## benzotriazole adsorbed on α-cristobalite SiO2(101) with 4.9 single silanols per nm², coverage 0.61 per nm², intact
r²SCAN+rVV10 results
adsorbate charge state from Bader charge analysis (net charge, electron gain negative): 0.06 e
change in vacuum level on adsorption: -0.34 eV

## Rh(cyclo[CH2CHCHCHCHCH])* on Rh(211)
rev-vdW-DF2 results
sum of net atomic Bader charges over the adsorbate: -0.03 e
adsorption-induced work function shift Δφ for a surface area of 1.07 nm² per adsorbate: -0.94 eV
highest-frequency harmonic mode of the adsorbate: 3068 cm⁻¹

## SiHOC(CH3)(CHC(CH3)(O)) on Ir(111)
rev-vdW-DF2 results
sum of net atomic Bader charges over the adsorbate: 0.60 e
adsorption-induced work function shift Δφ for a surface area of 1.03 nm² per adsorbate: -0.96 eV
highest-frequency harmonic mode of the adsorbate: 3052 cm⁻¹

## COOH on Mo(321)
rev-vdW-DF2 results
sum of net atomic Bader charges over the adsorbate: -0.84 e
adsorption-induced work function shift Δφ for a surface area of 1.11 nm² per adsorbate: 0.15 eV
highest-frequency harmonic mode of the adsorbate: 3539 cm⁻¹

## H2S on clean Si(111)-(2×2) with adatoms and rest atoms, coverage 0.65 per nm², intact
r²SCAN+rVV10 results
remark: at best metastable, as a reacted form is lower in r2SCAN+rVV10
adsorbate charge state from Bader charge analysis (net charge, electron gain negative): 0.01 e
change in vacuum level on adsorption: -0.04 eV

## Ru(EtCp)2 adsorbed on chlorinated monoclinic HfO2(-111), with 2.3 terminal Cl and 6.9 bridging Cl per nm², coverage 0.76 per nm², intact
r²SCAN+rVV10 results
adsorbate charge state from Bader charge analysis (net charge, electron gain negative): 0.01 e
change in vacuum level on adsorption: -0.13 eV

## SiH2(NEt2)2 adsorbed on bare cubic TaN(100), distorted, coverage 0.65 per nm², intact
r²SCAN+rVV10 results
remark: the thin slab distorts; the surface is metastable, as it has a lower form
adsorbate charge state from Bader charge analysis (net charge, electron gain negative): 0.15 e
ΔΦ: -0.81 eV

## Si2Cl6 on the bare RuAl(110) surface, coverage 1.00 per nm², intact
r²SCAN+rVV10 results
remark: at best metastable, as a reacted form is lower in r2SCAN+rVV10
adsorbate charge state from Bader charge analysis (net charge, electron gain negative): -0.18 e
ΔΦ: -0.88 eV

## TaCl5 adsorbed on fluorinated wurtzite ZnO(10-10), with 11.9 F per nm², coverage 0.75 per nm², intact
r²SCAN+rVV10 results
remark: the surface is metastable, as it has a lower form; at best metastable, as a reacted form is lower in r2SCAN+rVV10; a bond of the surface opens
adsorbate charge state from Bader charge analysis (net charge, electron gain negative): 0.06 e
change in vacuum level on adsorption: -0.45 eV

## AlClI adsorbed on Al/Rh-terminated RhAl(110)
rev-vdW-DF2 results
remark: a pose with a barely broken bond is lower; some starts fell apart, so it may be short-lived
sum of net atomic Bader charges over the adsorbate: 0.58 e
adsorption-induced work function shift Δφ for a surface area of 1.01 nm² per adsorbate: 0.21 eV
highest-frequency harmonic mode of the adsorbate: 535 cm⁻¹

## Ni(CO)2 adsorbed on Ni/Si-terminated NiSi(111)
rev-vdW-DF2 results
sum of net atomic Bader charges over the adsorbate: -0.22 e
adsorption-induced work function shift Δφ for a surface area of 1.16 nm² per adsorbate: 0.06 eV
highest-frequency harmonic mode of the adsorbate: 2024 cm⁻¹

## surface-bound CH2CCH on silicon-terminated CoSi2(111)
rev-vdW-DF2 results
sum of net atomic Bader charges over the adsorbate: -1.95 e
adsorption-induced work function shift Δφ for a surface area of 1.12 nm² per adsorbate: -0.34 eV
highest-frequency harmonic mode of the adsorbate: 3031 cm⁻¹

## ZrCl4 adsorbed on bare Ni(111), coverage 1.20 per nm², intact
r²SCAN+rVV10 results
adsorbate charge state from Bader charge analysis (net charge, electron gain negative): -0.51 e
ΔΦ: -0.30 eV
magnitude of the net Hirshfeld spin moment on the adsorbate: 0.04 μ_B

## CHCCCHCC on Ru(10-11)
rev-vdW-DF2 results
sum of net atomic Bader charges over the adsorbate: -1.34 e
adsorption-induced work function shift Δφ for a surface area of 0.93 nm² per adsorbate: -0.53 eV
highest-frequency harmonic mode of the adsorbate: 3031 cm⁻¹

## adsorbed Mo(HCl)(NH)Cl3 on β-phase Mo2N(001) with a mixed Mo–N termination
rev-vdW-DF2 results
sum of net atomic Bader charges over the adsorbate: -1.24 e
adsorption-induced work function shift Δφ for a surface area of 1.08 nm² per adsorbate: -0.38 eV
highest-frequency harmonic mode of the adsorbate: 3357 cm⁻¹

## Pt(MeCp)Me3 adsorbed on bare monoclinic ZrO2(-111), coverage 0.75 per nm², intact
r²SCAN+rVV10 results
adsorbate charge state from Bader charge analysis (net charge, electron gain negative): 0.04 e
change in vacuum level on adsorption: -0.79 eV